DFT-r2SCAN predicts that a substitutional scandium impurity at the zirconium site in Zr₂V₃Fe [No. 166] (dopant: Sc, 12.5%) has a density of states within about 0.4 eV of the Fermi energy of 0.942 states/eV per atom. rev-vdW-DF2 gives a neutral tellurium antisite on the niobium site in NbHfTe₄ [No. 187] (24-site supercell) a density of states within about 0.4 eV of the Fermi energy of 0.537 states/eV per atom. DFT-PBE predicts that a substitutional tin impurity at the aluminum site in RuAl₂ [No. 123] (1-in-16 replacement) has a density of states within about 0.4 eV of the Fermi energy of 0.374 states/eV per atom. AM05 gives a neutral vacant molybdenum site (site 1 of 2) in ordered W₀.₅Mo₀.₅N [No. 156] (32-site supercell) a density of states within about 0.4 eV of the Fermi energy of 0.352 states/eV per atom.